formula	space group	system	functional	remark	isotropic ⁹¹Zr hyperfine coupling a [MHz]
monoclinic ZrO2	P2_1/c	native Zr interstitial, charge -1, spin 1/2, about C1 symmetry, nucleus: Zr with 7 O at 2.14 to 2.31 Å and 1 Zr at 2.67 Å, with the most spin	r²SCAN on HSE06 geometries	hardly checked against measurements for such a metal; much of the isotropic part may be the PAW potential's error; the isotropic part is numerically unsure by about 3 MHz; the orbital term is left out, and may be large; the isotropic part lacks core polarization; in a test radical the isotropic part was over 25% off the all-electron value	-20.2